Crystal & Space group & Theory & Heat of formation [eV per atom] \\
\hline
orthorhombic Tl$_{4}$CdTe$_{3}$ & Iba2, orthorhombic & r²SCAN+rVV10 & -0.36 \\
monoclinic NbMoCl$_{6}$ & C2, monoclinic & r²SCAN+U & -1.36 \\
trigonal ordered W$_{0.5}$Mo$_{0.5}$F$_{3}$ & P31c, trigonal & DFT (r2SCAN) & -2.35 \\
Cs5Pb3F15 & P63mc & r²SCAN+rVV10 & -2.67 \\